## amorphous indium-zinc oxide (5:1 In:Zn), O atom (bonded to 3 In and 1 Zn at 1.98 to 2.32 Å), defect-free, melt-quenched sample 5
HSE06 on r2SCAN geometries results
remark: such values missed their lab check; a learned potential made the glass
¹⁷O quadrupole coupling constant (C_Q): 1.98 MHz

## amorphous In-Ga oxide (In:Ga = 2:1), O atom (bonded to 2 In and 1 Ga; 3.98 Å from the defect) at an O vacancy (charge +2; the missing O was bonded to 2 In and 1 Ga; nearest metals In at 2.0 Å, In at 2.1 Å, Ga at 2.4 Å, In at 2.9 Å and Ga at 3.4 Å)
HSE06 on r2SCAN geometries results
remark: such values missed their lab check; a learned potential made the glass; includes a lasting rearrangement of the glass
¹⁷O quadrupole coupling constant (C_Q): 6.34 MHz

## amorphous In-Ga-Zn-O (In:Ga:Zn = 4:1:1), O atom (bonded to 4 In; to 3 In without the defect; 3.45 Å from the defect) at an O vacancy holding one H (charge -1; as H on metal; the missing O was bonded to 3 In; nearest metals In at 1.4 Å, In at 2.2 Å, In at 2.6 Å, In at 3.6 Å and Ga at 3.8 Å)
r²SCAN results
remark: such values missed their lab check; a learned potential made the glass; metals trap two of the electrons, and in HSE06 such forms are almost never as stable as charge +1; includes a lasting rearrangement of the glass
¹⁷O quadrupole coupling constant (C_Q): 3.02 MHz
EFG asymmetry parameter η: 0.34

## amorphous In-Zn oxide (In:Zn = 1:5), O atom (bonded to 2 In and 2 Zn; 3.40 Å from the defect) at an O vacancy (charge 0; the missing O was bonded to 4 Zn; nearest metals Zn at 1.6 Å, Zn at 1.7 Å, Zn at 1.8 Å, Zn at 2.0 Å and Zn at 3.4 Å)
HSE06 on r2SCAN geometries results
remark: such values missed their lab check; a learned potential made the glass
¹⁷O quadrupole coupling constant (C_Q): 2.08 MHz